Calculated properties

| crystal | symmetry | method | share of polar phonons in the pure crystal's scattering of electrons at 900 K [%] | ratio of the best axis's peak power factor with electrons at 900 K by AMSET to the worst axis's at that doping | peak power factor with electrons at 900 K by AMSET along the best axis [μW/(cm K²)] | conductivity with 10¹⁹ electrons per cm³ at 900 K by AMSET [S/cm] | mobility with 10¹⁹ electrons per cm³ at 900 K by AMSET [cm²/(V s)] |
|---|---|---|---|---|---|---|---|
| SbS2 | C2/m | AMSET without the carriers' screening of phonons (r2SCAN's bands fitted to HSE06's, with spin-orbit coupling) | 94 | 10.8 | 13.6 | 11 | 7 |